Calculations on InBAl2SbP3 (space group Pmm2, no. 25) with LDA (remark: doubtful: it includes the strain energy of another functional's geometry) yield an energy of mixing from InBAl2Sb4 and InBAl2P4 in the Pmm2 structure of -10.03 meV/atom.